| formula | symmetry | functional | remark | mean electron effective mass [m_e] | measured |
|---|---|---|---|---|---|
| Mg2YPO6 | R3 | DFT (PBEsol) | doubtful | 1.20 | - |
| chalcopyrite CuGaS2 | - | DFT (r2SCAN) | - | 0.17 | electron mass 0.13 m_e (phase-shift-difference) |